Simulation summary

LDA (VWN) predicts that the Cu3Au-type Pt₃Mn(1 1 1) surface (film thickness 4.5 Å) (remark: doubtful) has a total magnetic moment per atom of 1.14 μ_B/atom. r²SCAN+rVV10 gives MoVTa₂O₆ (R3) a total magnetic moment per atom of 0.30 μ_B/atom. rVV10 gives a sheet of CrCoS₂Br₂ (Pmm2) (layer count 2) a total magnetic moment per atom of 0.50 μ_B/atom. r²SCAN gives the (110) surface of CoCuAl2 (P4/mmm) (12.2 Å film) a total magnetic moment per atom of 0.17 μ_B/atom. PW91 gives the alpha-Fe(0 0 1) surface (film thickness 9.9 Å) a total magnetic moment per atom of 2.48 μ_B/atom. r²SCAN predicts that the (001) surface of cubic CoSe2 (Pa-3) (11.7 Å film) has a total magnetic moment per atom of 0.33 μ_B/atom. AM05 gives a (001) film of FeCo (approximately 8 Å thick, {110} in cubic notation, with ruthenium replacing the outermost iron) a total magnetic moment per atom of 0.91 μ_B/atom. GGA-PBE gives a (001) film of Ir (thickness ≈ 10 Å, Co substituted for the outermost Ir) a total magnetic moment per atom of 0.81 μ_B/atom.